Calculated properties

N on O's site next to a vacancy of La in hexagonal La2O3 [P-3m1] (charge -3, spin 1/2, on the O site with 6 La at a mean 2.73 Å, about C1 symmetry, nucleus: La with 6 O at 2.38 to 2.75 Å and 1 N at 2.74 Å, 2.74 Å from the atom with the most spin, mean of 2 alike) was studied in hybrid DFT (HSE06) (remark: the isotropic part lacks core polarization), where its isotropic ¹³⁹La hyperfine coupling a equals -15.2 MHz and its axial ¹³⁹La hyperfine coupling b (A∥ = a + 2b) equals 1.65 MHz.